First-principles data

According to DFT (r2SCAN), Li3Nb3TeO12 [R3] has a density of 4.95 g/cm³, an energy above competing phases of 13 meV/atom and a cohesive energy of 5.59 eV/atom.

According to r2SCAN+rVV10, black P has a density of 2.61 g/cm³, an energy above competing phases of 0 meV/atom, a cohesive energy of 3.55 eV/atom and a states at Fermi level of 0.00 per eV per atom. In the lab, it shows a density of 2.691 g/cm³ (black) and a cohesive energy of 3.43 eV per atom (black phosphorus).

According to r2SCAN+rVV10, ZnIn2Se2S2 [P-42m] has a density of 4.84 g/cm³, an energy above competing phases of 19 meV/atom and a cohesive energy of 3.40 eV/atom.

According to r2SCAN+rVV10, CdBeS2 [Pna21] has a density of 4.08 g/cm³, an energy above competing phases of 25 meV/atom and a cohesive energy of 3.83 eV/atom.

At the DFT (r2SCAN) level, CsCl-type CsBr shows a density of 4.35 g/cm³. As measured, it has a density of 4.43 g/cm³ (CsCl type).

According to DFT (r2SCAN), La3B2N3 [P2/m] has a density of 6.31 g/cm³, an energy above competing phases of 30 meV/atom, a cohesive energy of 6.14 eV/atom and a states at Fermi level of 0.20 per eV per atom.

According to r2SCAN+U, AgVTeO6 [P-31c] has a density of 5.60 g/cm³ and an energy above competing phases of 33 meV/atom.

According to DFT (r2SCAN), ScTaGe [I4/mmm] has a density of 8.74 g/cm³, an energy above competing phases of 23 meV/atom, a cohesive energy of 5.93 eV/atom and a states at Fermi level of 0.67 per eV per atom.

According to r2SCAN+U, Na2CuFeO4 [P2/m] has a density of 4.61 g/cm³ and an energy above competing phases of 30 meV/atom.

According to DFT (r2SCAN), SiNCl [Pca21] has a density of 2.37 g/cm³, an energy above competing phases of -19 meV/atom and a cohesive energy of 4.95 eV/atom.

According to optB86b-vdW, Ta3In [Pm-3n] has a density of 14.79 g/cm³, an energy above competing phases of 128 meV/atom and a states at Fermi level of 1.66 per eV per atom.

At the DFT (r2SCAN) level, beta-Ge3N4 [P63/m] shows a density of 5.27 g/cm³, an energy above competing phases of -155 meV/atom and a cohesive energy of 4.56 eV/atom. As measured, Ge3N4 (phase not stated) has a density of 5.25 g/cm³ (300 K).

According to r2SCAN+rVV10, C10N2SeF6 [P21] has a density of 2.48 g/cm³, an energy above competing phases of 328 meV/atom and a cohesive energy of 5.46 eV/atom.

According to r2SCAN+rVV10, NdTa3O9 [P21/m] has a density of 8.88 g/cm³ and an energy above competing phases of -9 meV/atom.

According to DFT (r2SCAN), La3NS3 [Pnma] has a density of 5.14 g/cm³, an energy above competing phases of -24 meV/atom and a cohesive energy of 5.97 eV/atom.

According to DFT (r2SCAN), Pd2As [Cmc21] has a density of 10.18 g/cm³, an energy above competing phases of 1 meV/atom, a cohesive energy of 4.06 eV/atom and a states at Fermi level of 0.28 per eV per atom. When Pd2As (α) is measured, the density is 10.54 g/cm³ (X-ray density).

According to DFT (r2SCAN), Fe5(PO4)4 [P-1] has a density of 3.62 g/cm³, an energy above competing phases of 1 meV/atom and a cohesive energy of 5.36 eV/atom.

According to r2SCAN+rVV10, LiBa2Al(CN2)4 [P212121] has a density of 3.29 g/cm³, an energy above competing phases of -10 meV/atom and a cohesive energy of 5.79 eV/atom.

According to DFT (r2SCAN), Ba3IrN3 [P63/m] has a density of 6.72 g/cm³, an energy above competing phases of 52 meV/atom, a cohesive energy of 4.56 eV/atom and a states at Fermi level of 0.30 per eV per atom.

At the DFT (r2SCAN) level, Au3In2Ga [Cmcm] shows a density of 11.83 g/cm³, an energy above competing phases of 9 meV/atom, a cohesive energy of 3.23 eV/atom and a states at Fermi level of 0.33 per eV per atom.

At the DFT (r2SCAN) level, Hf3Co8Cu [R3m] shows a density of 11.28 g/cm³, an energy above competing phases of 38 meV/atom, a cohesive energy of 5.27 eV/atom and a states at Fermi level of 0.94 per eV per atom.

At the vdW-DF-cx level, Cs2Se [Pnma] shows a density of 4.51 g/cm³ and an energy above competing phases of -159 meV/atom. In experiments on Cs2Se (phase not stated), the density is 4.39 g/cm³ (pycnometric).

At the DFT (r2SCAN) level, CsNbN2 [Fd-3m] shows a density of 4.79 g/cm³ and an energy above competing phases of 7 meV/atom.

At the DFT (r2SCAN) level, La3ZnO [Imma] shows a density of 6.56 g/cm³, an energy above competing phases of 16 meV/atom, a cohesive energy of 4.58 eV/atom and a states at Fermi level of 0.64 per eV per atom.